compound & symmetry & system & method & remark & result \\
\hline
Ho$_2$Te$_5$ & Cmcm, #63 & - & r2SCAN+D4 & - & E$_{form}$ -1.18 eV atom⁻¹ \\
Lu2CdS4 & Fd-3m & (310) surface & r²SCAN & - & surface energy γ 0.80 J m⁻² \\
Sc4BSe3 & R-3m & - & r²SCAN & - & volume per atom 19.2 Å³ per atom \\
cubic perovskite MoBaO$_3$ & - & (100) surface & RPBE & - & E$_{ads}$(O) from RPBE -0.95 eV \\
Ag3SbSe4 & I-42m & interstitial Li & the study of a defect (r2SCAN, against HSE06's band edges) & - & defect formation energy at mid-gap under the most favorable growth conditions 0.17 eV; midgap interstitial formation energy E$_{form}$ relative to the elemental phase -1.96 eV \\
GdAgNa$_2$Br$_6$ & R-3, #148 & - & r2SCAN+rVV10 & the magnetic order is undecided & net magnetic moment μ 0.70 μB per atom \\
Tl$_3$AsSe$_3$ (thallium arsenic selenide) & R3m, #160 & - & r²SCAN & - & bulk modulus B 19 GPa \\
Ag2CdSiTe4 & Pc & - & HSE06 & - & computed energy band gap 1.56 eV \\